V_W× (12-fold site) in a sheet of WSTe (36-atom cell) was studied in vdW-DF-cx, where its VBM depth below vacuum equals 4.79 eV.